Computed values

[TASK] nitrogen substituting for oxygen near the interface of amorphous Al2O3 on amorphous InGaZnO4, at a depth of 0.6 Å in amorphous InGaZnO4 from interface 2, with 1 Al, 1 Ga and 1 In nearest neighbors (remark: one site in one model; the glass itself may hold the carrier; includes a wider rearrangement of the stack; not converged with the cell's size; an unsure charge correction; its depth differs with its charge; the same calculation in HSE06 missed its lab check): thermodynamic charge-state transition energy (+5/+1) measured from the valence band top of amorphous InGaZnO4 = 0.80 eV
[rev-vdW-DF2] OH-terminated α-cristobalite SiO2(101) with 4.9 single Si-OH groups per nm², band of the bend of CH bonded to two C and Hf (the 5th highest in wavenumber of 6 such; 4 modes per cell) at the reacting site after the step O-H* + HfCp2Me2 → O-Hf(C5H5)2Me* + CH4, A_cell = 1.6 nm² (remark: not checked against measurements; the product may have lower forms): absolute IR intensity A per cell (E-field perpendicular to the surface) = 31 km/mol
[RPBE] nickel disilicide (space group Fm-3m, #225), cubic fluorite, shear plane (001), shear direction [100], all other σ_ij = 0 (remark: not checked against measurements): γ_eng at τ_peak = 24.5 %
[DFT (LDA)] polar orthorhombic (Pca21) Hf0.5Zr0.5O2 with Ca on 3.12% of the cation sites and W on 3.12% of the cation sites, zero pressure, single Hf15Zr15CaWO64 SQS realization, uniform (no nucleation or domain walls) switching through the tetragonal phase (remark: not checked against measurements): ferroelectric switching energy barrier = 46.9 meV per formula unit, reaction energy of polarization switching, E_final − E_initial, without dopant rearrangement = -2.0 meV per formula unit, half the switched polarization along c = 56.2 μC cm⁻²
[HSE06 on r²SCAN geometries] amorphous gallium zinc oxide with an atomic Ga:Zn ratio of 1:5, O atom (bonded to 1 Ga and 3 Zn; 3.65 Å from the defect) at interstitial H (charge +1; as a hydroxyl; nearest metals Zn at 2.4 Å, Zn at 2.6 Å, Zn at 3.1 Å, Ga at 3.1 Å and Zn at 3.1 Å) (remark: such values missed their lab check; a learned potential made the glass): ¹⁷O quadrupolar coupling constant C_Q = 1.93 MHz
[DFT-HSE06] anatase titanium dioxide, pair made of Al replacing Ti and N replacing O (Al_Ti–N_O), charge +1, spin 1/2, about Cs symmetry, nucleus: Al with 4 O at 1.77 to 1.89 Å and 1 N at 1.88 Å, part of the defect, 1.88 Å from the atom with the most spin (remark: the isotropic part lacks core polarization): principal ²⁷Al hyperfine coupling of smallest magnitude = -21.6 MHz, ²⁷Al principal hyperfine constant A_ii (middle in magnitude) = -23.5 MHz, largest-magnitude principal value of the ²⁷Al hyperfine tensor = -24.3 MHz
[DFT-HSE06] hexagonal La2O3 (space group P-3m1), Y on La's site next to interstitial O, charge -1, spin 1/2, about Cs symmetry, nucleus: Y with 7 O at 2.17 to 3.03 Å, part of the defect, 2.17 Å from the atom with the most spin (remark: this charge is never the stable one; the isotropic part lacks core polarization): ⁸⁹Y hyperfine A-tensor eigenvalue of smallest magnitude = 0.10 MHz, intermediate-magnitude principal component of A(⁸⁹Y) = 2.64 MHz, ⁸⁹Y principal hyperfine coupling constant (largest in magnitude) = 2.79 MHz
[transition-state theory on r²SCAN+rVV10] single Si adatom on clean InP(110) (remark: this method missed its lab check on barriers; the adatom is metastable, as it's lower once it enters or rearranges the surface; a lower route may have been missed): k_hop,2 per path, second-easiest direction (T = 25 °C) = 0.48 s⁻¹, k_hop,2 per path, second-easiest direction (T = 100 °C) = 220 s⁻¹, k_hop,2 per path, second-easiest direction (T = 250 °C) = 230000 s⁻¹, k_hop,2 per path, second-easiest direction (T = 400 °C) = 1.1e+07 s⁻¹
[RPBE//rev-vdW-DF2] AlH2(acac)* on Al-terminated NiAl(100), acac: acetylacetonate (remark: the same calculation in rev-vdW-DF2 missed its lab check on binding energies; a bond is so stretched that an adsorbate may be little more than its pieces): ΔG_ads (harmonic approximation, 200 °C, 10 Pa) = -0.45 eV, ΔG_ads (harmonic approximation, 300 °C, 10 Pa) = -0.13 eV, ΔG_ads (harmonic approximation, 400 °C, 10 Pa) = 0.19 eV
[LAK on r²SCAN geometries] InAlP2 (P-4m2) with S on 6.25% of the P sites (1.4×10²¹ cm⁻³), ordered alloy, periodic array of neutral dopants, at the undoped r2SCAN lattice, no spin-orbit coupling (remark: not checked against measurements): energy of the conduction valley at 0.21 of the way from Γ to Z relative to the band edge in the undoped host = 0.137 eV, Δ(E_valley − E_CBM) on doping for the conduction valley at fraction 0.21 from Γ toward Z = -0.011 eV, E_C,R − E_CBM (undoped host) = 0.324 eV, Δ(E_R − E_CBM) of the conduction valley at R on doping = -0.098 eV
[LAK on r²SCAN geometries] amorphous indium gallium zinc oxide with an atomic ratio of In:Ga:Zn = 3:1:1, O atom (bonded to 2 In and 2 Ga; 3.39 Å from the defect) at an O vacancy holding two H (charge +2; as one H on metal and a hydroxyl; the missing O was bonded to 4 In; nearest metals In at 2.1 Å, In at 2.5 Å, In at 2.6 Å, In at 3.1 Å and In at 3.7 Å) (remark: such values missed their lab check; a learned potential made the glass; the sign means little, as η is near 1): ¹⁷O quadrupolar coupling constant C_Q = -1.13 MHz
[rev-vdW-DF2 on r²SCAN+rVV10 geometries] one S atom on free-standing graphene with a trivacancy (remark: r2SCAN+rVV10 missed the one such barrier measured; bonds of the sheet break open; only between two bound sites, not for getting free; the top is a crossing of two spin states, not a saddle; leaving the opening costs more; partly strain, at r2SCAN+rVV10's lattice constant): energy barrier from its landing spot through the sheet to the opposite side = 0.63 eV
[optB88-vdW//rev-vdW-DF2] CHCCCO* dissociation into CHCC* and CO* on Ir(100) (remark: the same calculation in rev-vdW-DF2 missed its lab check): E_TS − E_IS, with the adsorbed reactant as initial state = 0.43 eV
[RPBE//r²SCAN+rVV10] F/Ru(10-10) with 6.5 F atoms nm⁻² adsorbed on the originally clean surface, removal of one surface atom as RuF4(g), A = 0.92 nm² per surface cell (remark: not checked against measurements; an upper bound; its electronic state is in doubt; r2SCAN+rVV10's magnetism here may be an artefact): removal energy at the easiest site found, with any ligands taken from the surface = 5.07 eV
[rev-vdW-DF2] hydroxylated monoclinic ZrO2(001), with 7.5 bridging OH per nm², band of the bend of OH bonded to two Zr (the 3rd highest in wavenumber of 3 such; 3 modes per cell) at the reacting site before the step O-H* + MoO2Cl2 → O-MoO2Cl* + HCl, 1.1 nm² cell (remark: not checked against measurements; less sure, as it couples to atoms that were held): absolute IR intensity A per cell (E-field perpendicular to the surface) = 70 km/mol
[DD-PBE0 on HSE06 geometries] α-Al2O3 (space group R-3c), C on Al's site next to Y on Al's site, charge 0, spin 1/2, about C1 symmetry, nucleus: O with 4 Al at 1.85 to 1.98 Å, 2.5 Å from the atom with the most spin: isotropic hyperfine parameter a for ¹⁷O = -11.8 MHz, uniaxial hyperfine constant b of the oxygen-17 nucleus (A∥ = a + 2b) = -4.00 MHz, ¹⁷O quadrupolar coupling constant C_Q = 2.56 MHz, site spin magnetisation (Voronoi-cell integration) = 0.025 electrons
[DD-r²SCAN] aluminum nitride, Na replacing Al (Na_Al), total magnetic moment 2 μB for q = +2 and 3 μB for q = +1 (remark: the spin is unsure; may be a broken-symmetry spin state; such values missed their lab check): vertical optical emission energy, conduction band to defect, charge +2 before capture = 5.45 eV, vertical optical transition energy for hole ionization at q = +2 = 1.20 eV
[RPBE on rescaled r²SCAN geometries] iridium oxide (space group P4_2/mnm, #136), Ar interstitial migration (remark: not checked against measurements; the small cell strains the saddle, raising its energy): activation energy for migration along [001] neglecting zero-point energy = 0.19 eV, E_m along [001] (incl. r2SCAN ZPE) = 0.17 eV
[DFT-PBEsol] single bismuth adatom at the B-type step edge, with its triangular microfacet, on zinc (0001) (remark: the same calculation in r2SCAN+rVV10 missed its lab check on metal adatoms; the adatom is metastable, as it's lower once it enters or rearranges the surface): adsorption energy at the base of the step, with respect to an isolated atom (negative means binding) = -3.072 eV
[PW6B95-D3(BJ)//ωB97X-D3(BJ)] reactant complex of the gas-phase abstraction MoH2(EtCp)2 + OH → MoH2(cyclo[C(CH2CH2)CHCHCHCH])(EtCp) + H2O, S = 1/2 (remark: not checked against measurements): H_rel (298 K, separated reactants as zero) = -138.8 kJ mol⁻¹
[r²SCAN+rVV10 on rescaled r²SCAN geometries] HfN (space group Fm-3m), Br trapped at a vacancy of Hf (remark: not checked against measurements; the small cell strains the interstitial, raising its energy): log10 of the vacancy concentration per host atom required to trap 50% of the Br at 100 °C = -71.6, log10 of the vacancy concentration per host atom required to trap 50% of the Br at 400 °C = -39.9, log10 of the vacancy concentration per host atom required to trap 50% of the Br at 800 °C = -25.2
[PBEsol ΔSCF on r²SCAN+rVV10 geometries] pristine TiN(100), N atom (in C3H8N; bonded to 2 C, and to Ti of the surface) of the adsorbed product of the step Zr(NEtMe)4 → Zr(NEtMe)3* + NEtMe*, coverage 0.86 × 10¹⁴ cm⁻² (remark: its lab check passed, but had no case like this; the product may have lower forms; the hole is probably overscreened in this small cell): N 1s binding energy (referenced to the Fermi level, calibrated to one measured line) = 397.98 eV, ΔBE(N 1s) vs. the substrate peak = 0.55 eV
[rev-vdW-DF2] elementary step WOCl4* → WCl4* + O* on the Si termination of tetragonal WSi2(112) at 7.2 nm⁻² H precoverage, lateral cell area: 1.24 nm² (remark: this method missed its lab check on clean surfaces' barriers; the layer rearranges into a higher form than its reference, and a lower one may exist; any barrier to entering the layer is left out; DFT didn't follow the whole path): transition-state level on the energy profile, with the gas-phase reactant as zero = -0.13 eV
[LAK on r²SCAN geometries] a-InGaZnO4 (low density, 5.24 g/cc), O atom (bonded to 3 In; 3.52 Å from the defect) at an O vacancy with one H 4.2 Å away (charge -1; as H on metal; the missing O was bonded to 2 In and 1 Zn; the metals nearest to the vacant site are In at 1.6 Å, In at 1.8 Å, Zn at 2.2 Å, Zn at 2.6 Å and In at 3.4 Å) (remark: such values missed their lab check; a learned potential made the glass; metals trap two of the electrons, and in HSE06 such forms are almost never as stable as charge +1; the sign means little, as η is near 1): ¹⁷O quadrupolar coupling constant C_Q = 1.73 MHz
[r²SCAN+rVV10] wurtzite-type AlN containing 4.17 at.% substitutional phosphorus on an anion basis, lowest unconstrained ferroelectric switching pathway identified for 48 f.u., Al48P2N46 supercell, zero external stress: volume per cation site (TS) = 21.77 Å3, ratio of lattice constants c/a at the transition state = 1.610, computed band-gap energy (at the transition state) = 3.9 eV
[HISS] an N vacancy with added OH near the interface of Al2O3 on GaN(0001), 1.5 Å into the GaN from interface 1, the Ga face, (0001), of GaN against Al2O3 (remark: one site in one model; the defect moves or rebonds away from this site; includes a wider rearrangement of the stack; the passivant doesn't stay bonded at the defect; not checked against measurements): OH binding energy (positive = bound) vs. the free radical, charge state +2 before and after = 4.30 eV, energy to remove the bound OH as a free radical, with E_F at mid-gap of GaN = 3.50 eV
[HISS] rhombohedral lanthanum aluminate (space group R-3c, #167), Ni replacing Al (Ni_Al), total magnetic moment 0 μB for q = +1 and 1 μB for q = 0 (remark: such values missed their lab check): E_rel (q = +1, from the q = 0 geometry) = 1.23 eV, electron–phonon coupling strength (Huang–Rhys factor) in charge state +1, from the geometry of charge state 0 = 25, effective vibrational energy ħΩ of the charge +1 state along the +1/0 configuration coordinate = 43 meV, E_rel (q = 0, from the q = +1 geometry) = 1.33 eV, electron–phonon coupling strength (Huang–Rhys factor) in charge state 0, from the geometry of charge state +1 = 27, effective vibrational energy ħΩ of the charge 0 state along the +1/0 configuration coordinate = 43 meV
[r²SCAN on r²SCAN+rVV10 geometries] amorphous HfO2 with 6.7 F per nm², N atom (bonded to N and O) of intact adsorbed N2O, coverage 0.84 per nm² (remark: one small patch, and a learned potential made the glass; the surface is metastable, as it has a lower form): ground-state q_Bader(N) = -0.08 e
[PBEsol (partly with r²SCAN force constants) + T-matrix and Boltzmann transport] gallium antimonide, interstitial H atom (H_i), BTE-RTA, T = 300 K, q = -1, n_def = 1e20 cm⁻³, carrier-phonon scattering not included (remark: the same calculation in r2SCAN missed its lab check on dopants that give free carriers; the defect's scattering is probably a little low; from a small supercell, whose images affect the defect strongly; the host's gap nearly or wholly closes in this functional): cut-off frequency below which phonon modes account for 50% of the lattice heat conduction = 0.93 THz, MFP at the 50% point of the phonon thermal conductivity accumulation function = 380 nm
[ωB97X-D3(BJ)] the reactant complex of the gas-phase protolysis RhF6 + HCl → RhClF5 + HF, quartet: Rh-F internuclear distance for the bond broken in going from reactants to products = 2.01 Å, Mayer bond order (MBO) of the Rh–F bond cleaved during the reaction = 0.39, H-Cl internuclear distance for the bond broken in going from reactants to products = 1.29 Å, Mayer bond order (MBO) of the H–Cl bond cleaved during the reaction = 0.94, Rh–Cl distance (bond formed in the reaction) = 3.38 Å, Rh-Cl Mayer bond order (bond formed by the reaction) = 0.04
[DD-r²SCAN] germanium, pair made of P on a lattice site and Sb on a lattice site (P_Ge–Sb_Ge), total magnetic moment 0 μB for q = +2 and 1 μB for q = +1 (remark: one charge is never the lowest (negative U); the pair isn't bound at some charges; from an extrapolated curve; such barriers missed their lab check, and real ones can be far lower): classical electron trapping barrier from configuration-coordinate potential energy curves, defect charge +2 before capture = 0.02 eV, electron capture barrier from Marcus theory (initial charge state +2) = 0.01 eV, classical h⁺ capture barrier (CCD curve crossing, q_initial = +1) = 0.01 eV, Marcus barrier for valence-band hole capture by the +1 charge state = 0.02 eV
[DFT-r2SCAN] cubic scandium oxide, Ag interstitial migration, path: the lowest for long-range travel, charge +1 (remark: a rival form or path lies close; not checked against measurements): minimum eigenvalue of ΔP_ij = P_ij(saddle) − ⟨P_ij(ground state)⟩, averaged over orientations, P being the elastic dipole tensor (positive for expansion) = -1.3 eV, middle principal value of the elastic dipole difference between the transition state and the orientational average of the ground state, positive for expansion = 5.7 eV, max. principal value of the migration dipole tensor, transition state minus orientational average of the ground state (> 0 for expansion) = 8.7 eV